Computed values

Formula, Symmetry, Theory, Remark, Density of electronic states g(E) within roughly 0.4 eV on either side of the Fermi level [states/eV per atom]
tetragonal Li3Si2, "P4/mbm, no. 127", PBE, doubtful, 0.167